DFT results

Mg2HgSe2Te (Cmc21) / r²SCAN / bulk modulus B_0: 45 GPa
FePdNi4 (C2/m), (100) surface, 7.5 Å film / HSE / net magnetization: 1.16 Bohr magnetons per atom
FeGa5 (I4/mcm), Al incorporated on the Fe sublattice, 1 in 8 / GGA-PBEsol / average DOS within approximately ±0.4 eV of the Fermi level: 0.566 states/eV per atom / spin polarisation of the electronic states near the Fermi level: -10.32 % / maximum site-projected spin moment: 0.395 μB
cesium hexafluoroaurate(11-20) (R-3m), 8.1 Å film / r²SCAN+rVV10 / γ_surf: 0.16 J m-2
TiNiAl5 (R3m) / mBEEF / average DOS within approximately ±0.4 eV of the Fermi level: 0.489 states/eV per atom
Ca4Au2Ge(10-11) (R-3m), 12.9 Å film / optB88-vdW (remark: doubtful: it includes the strain energy of another functional's geometry) / γ_surf: 0.98 J m-2
V2Pt2SSe7 (Pm), neutral Se vacancy (site 6 of 7), 24-atom cell / HSE12 / total spin moment per cell: 2 μB / maximum site-projected spin moment: 1.336 μB
B2 nickel monoaluminide (Pm-3m), Ag incorporated on the Ni sublattice, 1 in 16 / HSE / ΔE_sub: 1.79 eV